HSE06 (partly with r2SCAN force constants) + T-matrix and Boltzmann transport run on alpha-Ga2O3 (R-3c), Zr on Ga's site, charge +1, no free-carrier scattering, 1e20 defects/cm³ (remark: the same calculation in r2SCAN missed its lab check on dopants that give free carriers) finished: mode-averaged phonon scattering rate at 1.5 THz due solely to defect-induced mass disorder = 0.026 ns⁻¹, mode-averaged phonon scattering rate at 2 THz due solely to defect-induced mass disorder = 0.10 ns⁻¹, mode-averaged phonon scattering rate at 3 THz due solely to defect-induced mass disorder = 0.95 ns⁻¹, mode-averaged phonon scattering rate at 4 THz due solely to defect-induced mass disorder = 6.6 ns⁻¹, mode-averaged phonon scattering rate at 6 THz due solely to defect-induced mass disorder = 6.8 ns⁻¹, mode-averaged phonon scattering rate at 8 THz due solely to defect-induced mass disorder = 7.7 ns⁻¹
r2SCAN on HSE06 geometries run on m-HfO2, B at an interstitial site (B(i)), charge +2, spin 1/2, about C1 symmetry, nucleus: Hf with 7 O at 2.01 to 2.32 Å, 4.5 Å from the atom with the most spin (remark: this charge is never the stable one) finished: atomic spin population (Voronoi partitioning) = 0.011 electrons
scalar-relativistic Hartree-Fock run on two-atom system of uncharged Li and Cl in free space, lowest electronic state found, relative to the separate atoms (remark: not checked against measurements) finished: pair interaction energy at an interatomic distance of 0.05 Å = 10457.5 eV, pair interaction energy at an interatomic distance of 0.07 Å = 6683.9 eV, pair interaction energy at an interatomic distance of 0.1 Å = 3987.2 eV, pair interaction energy at an interatomic distance of 0.125 Å = 2812.8 eV, pair interaction energy at an interatomic distance of 0.15 Å = 2087.7 eV, pair interaction energy at an interatomic distance of 0.2 Å = 1282.8 eV
rev-vdW-DF2 run on adsorbed RhCl(CO)2 on Rh(111) with preadsorbed NH at 6.0 per nm², 1.01 nm² cell (remark: the layer rearranges into a higher form than its reference, and a lower one may exist) finished: net adsorbate charge (Bader partitioning of the electron density) = -0.68 e, adsorbate-induced work function change = 1.56 eV, top harmonic vibrational frequency of the adsorbed species = 1779 1/cm
optB88-vdW//rev-vdW-DF2 run on *AlH2Cl → *AlHCl + *H on Al3Ti(110) (Al-terminated) (remark: the same calculation in rev-vdW-DF2 missed its lab check) finished: barrier height from the adsorbed reactant to the transition state = 0.43 eV, TS energy vs. gas-phase reactant = -1.41 eV
r²SCAN run on Zr-substituted β-Ga2O3 (C2/m, Zr on Ga sites, Zr/(Zr+Ga) = 4.17 at.%, 1.6×10²¹ cm⁻³), periodic array of neutral dopants, site beside 6 O, at the undoped r2SCAN lattice, site symmetry m, no spin-orbit coupling (remark: not checked against measurements) finished: ratio of free-electron concentration to dopant concentration = 1
LAK on r2SCAN geometries run on InGaZnO4 (amorphous, quench rate = 3 K/ps), Ga atom (bonded to 5 O; 3.79 Å from the defect) at interstitial H (charge -1; as H on metal; nearest metals In at 1.7 Å, Zn at 2.5 Å, Ga at 2.7 Å, Ga at 2.7 Å and Ga at 3.6 Å) (remark: such values missed their lab check; a learned potential made the glass; usually not the lowest form at this charge; includes a lasting rearrangement of the glass) finished: ⁷¹Ga quadrupolar coupling constant C_Q = -10.3 MHz
DD-PBE0 on HSE06 geometries run on Si, complex formed by C at an interstitial site and an Au substitutional (C(i)–Au(Si)), charge 0, spin 3/2, about Cs symmetry, nucleus: Si with 4 Si at 2.32 to 2.36 Å, 3.39 Å from the atom with the most spin, mean of 2 alike (remark: a state with opposed spins is lower; the ground state is unsure; the isotropic part lacks core polarization) finished: A_iso(²⁹Si) = -12.7 MHz, anisotropic HF interaction constant b for ²⁹Si (defined by A∥ = a + 2b) = -3.15 MHz
r2SCAN+rVV10//rev-vdW-DF2 run on surface dissociation step C2H4* + * → CH2CH* + H* on Co/Si-terminated CoSi2(110) (remark: not checked against measurements) finished: surface reaction energy ΔE, each adsorbate in its own cell = 0.17 eV
transition-state theory on RPBE with PBEsol's prefactor run on a single Mo adatom at an A step (with a square microfacet) of Ru(0001) (remark: the same calculation in r2SCAN+rVV10 missed its lab check on barriers) finished: terrace hopping rate per path at 25 °C = 1600 s⁻¹, terrace hopping rate per path at 100 °C = 120000 s⁻¹, terrace hopping rate per path at 250 °C = 1.6e+07 s⁻¹, terrace hopping rate per path at 400 °C = 2.4e+08 s⁻¹
harmonic transition-state theory on rev-vdW-DF2 run on the reaction MoO(OH)I2* → MoOI2* + OH* on Mo(111) (remark: this method missed its lab check on barriers; a bond is so stretched that an adsorbate may be little more than its pieces; the barrier may be far too high, as the path may not begin at the reactant's lowest pose; only an estimate, as no saddle converged) finished: log10 k_b (s⁻¹ per site, unit coverages) at 300 °C = 4.7
HISS run on O vacancy near the SiO2/Si0.5Ge0.5(001) interface, Si0.5Ge0.5 coherently strained to Si, 0.3 Å into the Si0.5Ge0.5 from interface 1, at a site bonded to 2 Si (remark: one site in one model; shallow levels aren't counted) finished: stable charge state for E_F from E_V to E_C in Si0.5Ge0.5 = 0.00 e
TASK on r2SCAN+rVV10 geometries run on MFM capacitor at V = 0 (film: Pca21 ZrO2 (001), both electrodes: Ta (110)), 8 cation planes thick, bcc Ta strained to fit the film, abrupt single-domain model, polarization counted from cubic fluorite (remark: the same calculation in r2SCAN+rVV10 missed its lab check; includes any change in the interface's bonding) finished: switching-induced shift of the electron injection barrier (P away from minus toward the electrode) = -0.27 eV
transition-state theory on optB88-vdW//r2SCAN+rVV10 run on amorphous Al2O3 with 7.2×10¹⁴ OH/cm², trimethoxy(phenyl)silane adsorbed, 2.22 nm² cell, gas at 10 Pa (remark: not checked against measurements; one patch of a glass that a learned potential made; the slab has a lower form) finished: log10(θ) at adsorption-desorption equilibrium for the intact molecule, 250 °C, reactions ignored = -0.5
TASK on r2SCAN geometries run on 4H-SiC (P63mc) with In on 2.08% of the Si sites (1.0×10²¹ cm⁻³), periodic array of neutral dopants, site beside 4 C (hexagonal), at the undoped r2SCAN lattice, site symmetry 3m, no spin-orbit coupling (remark: the same calculation in HSE06 missed its lab check; another form is close in energy, and other methods may prefer it) finished: theoretical bandgap shift of the undoped host with the same number of holes and a uniform compensating background = 0.027 eV, optical mass m_opt with the acceptors replaced by host atoms and jellium at the same hole count = 1.02 m0, ħω_p (unscreened, undoped host with jellium background, equal hole density) = 1.16 eV
r2SCAN+rVV10 run on rutile TiO2 with 2 Al for Ti and 1 O vacancy in 8 formula units, lowest arrangement found, (110) film strained 50% of the way to the lattice of IrO2, space group Cm (remark: not checked against measurements) finished: O weight at the valence band maximum (VBM) = 0.98, Ti contribution to the conduction band minimum = 0.91, O contribution to the conduction band minimum = 0.09
r²SCAN run on Sn on Ta's site in amorphous Ru50Ta50, mean over sites (remark: this method missed its lab check; a learned potential made the glass; only 2 sites gave a value; sites were chosen for an easy hop of the host's atom) finished: vacancy-hop activation energy relative to Ta self-diffusion (migration barrier difference minus binding energy) = -0.75 eV
HSE06 on r2SCAN geometries run on amorphous In-Ga-Zn oxide (In:Ga:Zn = 2:2:1), O atom (bonded to 1 In, 1 Ga and 2 Zn at 1.87 to 2.25 Å), defect-free, quenched sample 6 (remark: such values missed their lab check; a learned potential made the glass) finished: C_Q(¹⁷O) = -2.79 MHz
rev-vdW-DF2 with HSE06 band edges run on 4H-SiC, Co at an interstitial site (Co(i)), with the pure elements as reservoirs (remark: a lower state may be missing; not checked against measurements) finished: defect formation energy E^f for a mid-gap Fermi level = 4.52 eV, thermodynamically stable charge state at E_F = E_VBM + E_g/2 = 0.00 e
LDA run on wz-AlN:Mg,Si with 16.7% Mg and 16.7% Si as percentages of all cation sites, (0001) film at -2% biaxial strain, one quasi-random Al32Mg8Si8N48 cell (remark: not checked against measurements) finished: piezoelectrically stiffened longitudinal sound velocity along the c axis = 11.02 km/s
transition-state theory on r2SCAN+rVV10 run on amorphous hydrogenated silicon carbonitride (a-SiCN:H) containing 39 at.% hydrogen (Si36N22C28H54 model), reaction Si-CH3 + HBr → Si-Br + CH4 of one molecule with one Si-CH3 bond, at one 1.87 Å bond picked for a low product, with the attacked Si bonded to 2 N and 2 C, and the leaving C to 3 H and 1 Si at angles of 110°, 111° and 113° to the bond (remark: not checked against measurements; the glass is a bond-switching model; may be several orders of magnitude too high; no tunnelling or back reaction) finished: log10 of the first-order rate constant in s⁻¹ at 25 °C for a molecule adjacent to the bond = 4.6, log10(r/s⁻¹) for the per-bond rate r at 25 °C and an equilibrium gas pressure of 1 bar = -8.1
rev-vdW-DF2//r2SCAN+rVV10 run on LaF3 surface with (0001) orientation, reaction La* + 3 F* + CH3COOH(g) → La vacancy + LaF2(CH3COO)(g) + HF(g) at a top La atom (originally bonded to 9 F), 1.33 nm² cell (remark: r2SCAN+rVV10 missed its lab check on which materials etch) finished: net reaction energy per atom removed = 5.16 eV
rev-vdW-DF2 run on Br in place of one Si atom 3.0 Å below the Co/Si-terminated CoSi(100) surface (remark: this method missed its lab check on pure metals; the clean slab may be magnetic) finished: reaction energy for substituting Br for Si, consuming HBr(g) and yielding ½ H2(g) and Si(s) = 4.64 eV
r²SCAN run on antipolar orthorhombic (Pbca) Hf0.5Zr0.5O2 with Ce on 6.25% of the cation sites, clamped to the polar phase's (001) plane at +2% biaxial strain, in its own lowest orientation, one quasi-random Hf15Zr15Ce2O64 cell (remark: not checked against measurements) finished: shortest axis of the pseudocubic unit cell = 4.976 Å, middle pseudocubic lattice parameter = 5.180 Å, pseudocubic long-axis length = 5.392 Å
TASK run on oxygen vacancy with 2 incorporated hydrogen atoms near the interface of amorphous Al2O3 on amorphous InGaZn4O7, 2.2 Å into the amorphous InGaZn4O7 from interface 1 (remark: one site in one model; the glass itself may hold the carrier; the passivant doesn't stay bonded at the defect; includes a wider rearrangement of the stack; the same calculation in HSE06 missed its lab check) finished: (+4/+2) charge transition level above the a-InGaZn4O7 VBM = 0.55 eV
HSE06 on r2SCAN geometries run on indium gallium oxide (amorphous, 1 In per 5 Ga), O atom (bonded to 3 Ga; 2.88 Å from the defect) at an O vacancy (charge 0; the missing O was bonded to 1 In and 2 Ga; nearest metals In at 1.5 Å, Ga at 1.8 Å, Ga at 2.5 Å, Ga at 3.4 Å and Ga at 3.7 Å) (remark: such values missed their lab check; a learned potential made the glass) finished: C_Q(¹⁷O) = 5.75 MHz
r2SCAN + T-matrix and Boltzmann transport run on AlN, B substituting for N (BN), charge -2, no free-carrier scattering, 1e20 defects/cm³, averaged over directions (remark: this method missed its lab check on dopants that give free carriers; the defect's scattering is probably a little low; the change in the bonds probably reaches beyond the atoms calculated) finished: 200 K lattice thermal conductivity = 287 W/m-K, 400 K lattice thermal conductivity = 142 W/m-K, 600 K lattice thermal conductivity = 96.4 W/m-K
r2SCAN+rVV10 run on glassy Si3N4, reaction Si-N + NH3 → Si-NH2 + H-N of one molecule with one Si-N bond, at one 1.74 Å bond picked as typical, with the attacked Si bonded to 4 N, and the leaving N to 3 Si at angles of 118° and 124° to the bond (remark: barely checked against measurements; a learned potential made the glass; other bonds change too; probably about 0.2 eV too low, to judge by coupled cluster on molecules; the highest of 2 saddles; includes the molecule's move from another atom, where it may react more easily; the attacked bond doesn't fully break; a higher saddle may lie on the way) finished: ΔE‡ relative to the molecule's lowest minimum beside the bond = 1.43 eV
CCSD(T)//ωB97X-D3(BJ) run on the gas-phase dissociative ionization e⁻ + ZrO(OH) → ZrO + OH⁺ + 2 e⁻ (remark: not checked against measurements; a ground state's spin is unsure) finished: 0 K thermochemical threshold energy = 18.04 eV
HISS + transition-state theory with a kT/h prefactor run on near-interface oxygen vacancy in a-HfO2/a-Al2O3, 1.9 Å into the amorphous HfO2 from interface 1, total charge +2, reaction: H in the O vacancy + H on a nearby anion → the vacancy + H2 (remark: one path at one site in one model; the reactants have a lower arrangement; not checked against measurements) finished: log10(k_forward [s⁻¹]), ZPE included, at 125 °C = 3.9, log10(k_forward [s⁻¹]), ZPE included, at 400 °C = 7.8
B2GP-PLYP-D3(BJ)//ωB97X-D3(BJ) run on gaseous MoCpH⁺, quartet, cation of: (cyclopentadienyl)hydridomolybdenum finished: ΔE_el(quartet → doublet) = 0.12 eV
HISS run on O vacancy with 2 H added, near the interface between amorphous SiO2 and the amorphous InGaZnO4 beneath it (model 2), 1.3 Å into the amorphous InGaZnO4 from interface 2 (remark: one site in one model; a metastable level in HSE06; the glass itself may hold the carrier; the passivant doesn't stay bonded at the defect; the same calculation in HSE06 missed its lab check) finished: (+1/0) charge transition level above the a-InGaZnO4 VBM = 2.71 eV